Computed values

1. ordered In0.4Ga0.6As0.4Sb0.6 (R3m, no. 160), (10-10) in-plane biaxial strain of +0.5%: DFT (PBEsol) energy relative to the unstrained structure 0.366 meV per atom, mean in-plane normal stress in the tension-positive convention 0.457 GPa
2. wurtzite BeO (P6_3mc, no. 186), +2% biaxial (10-10) strain at constant perpendicular cell length: rMS-RPBEl energy relative to the unstrained structure 8.418 meV per atom, mean in-plane normal stress in the tension-positive convention 9.608 GPa
3. Hf3CO2 (Immm), +1% biaxial strain in the (001) plane: CHGNet 0.3.0 (machine-learned potential) energy relative to the unstrained structure 1.857 meV per atom, mean in-plane normal stress in the tension-positive convention 2.115 GPa
4. Nb3Au (Pm-3n, no. 223), (110) in-plane biaxial strain of -0.5%: PET-MAD-S 1.6 (machine-learned potential) energy relative to the unstrained structure 0.360 meV per atom, mean in-plane normal stress in the tension-positive convention -0.644 GPa
5. rhombohedral Ca3SiO5, under uniaxial strain of +0.5% in the [0001] direction: rigid-ion Morse (force field) energy relative to the unstrained structure 0.138 meV per atom, applied uniaxial stress (σ > 0 for tension) 0.620 GPa
6. NiPt (R-3m), +2.25% biaxial strain in the (10-10) plane: CHGNet 0.3.0 (machine-learned potential) energy relative to the unstrained structure 7.825 meV per atom, mean in-plane normal stress in the tension-positive convention 4.106 GPa
7. w-BN (P63mc), -1.2% uniaxial strain along [11-20]: DFT (PBEsol) energy relative to the unstrained structure 2.551 meV per atom, applied uniaxial stress (σ > 0 for tension) -11.58 GPa
8. Al3PAsSb (P3m1, no. 156), (11-20) in-plane biaxial strain of +0.8%: PET-OMat-S (machine-learned potential) energy relative to the unstrained structure 1.297 meV per atom, mean in-plane normal stress in the tension-positive convention 1.042 GPa
9. InAl3Sb2P2 (P3m1), +1.5% uniaxial strain along [1-100]: r2SCAN meta-GGA energy relative to the unstrained structure 1.744 meV per atom, applied uniaxial stress (σ > 0 for tension) 1.428 GPa
10. Ag3AuSe2 (R32, no. 155), under uniaxial strain of +2% in the [11-20] direction: r2SCAN+SOC energy relative to the unstrained structure 0.647 meV per atom, applied uniaxial stress (σ > 0 for tension) 0.481 GPa
11. scheelite-type SrMoO4 (I41/a), -0.75% biaxial strain in the (001) plane: PET-MAD-S 1.6 (machine-learned potential) energy relative to the unstrained structure 0.768 meV per atom, mean in-plane normal stress in the tension-positive convention -1.125 GPa
12. TlGaSSe (P6_3mc, no. 186), (0001) in-plane biaxial strain of +3.6%: SCAN+rVV10 energy relative to the unstrained structure 20.42 meV per atom, mean in-plane normal stress in the tension-positive convention 3.110 GPa
13. ordered PbSe0.5Te0.5 (Pmm2, no. 25), under uniaxial strain of +1.6% in the [010] direction: GFN1-xTB (tight binding) energy relative to the unstrained structure 5.366 meV per atom, applied uniaxial stress (σ > 0 for tension) 3.710 GPa
14. orthorhombic tridymite (SiO2) (C2221), -0.8% uniaxial strain along [100]: SCAN+rVV10 energy relative to the unstrained structure 0.367 meV per atom, applied uniaxial stress (σ > 0 for tension) -0.594 GPa
15. B3As2Sb (P3m1, no. 156), (10-10) in-plane biaxial strain of -1.5%: DFT (PBEsol) energy relative to the unstrained structure 7.065 meV per atom, mean in-plane normal stress in the tension-positive convention -4.993 GPa
16. ordered In0.75Ga0.25P0.75As0.25 (Pm, no. 6), (001) in-plane biaxial strain of -0.75%: TM energy relative to the unstrained structure 1.133 meV per atom, mean in-plane normal stress in the tension-positive convention -0.958 GPa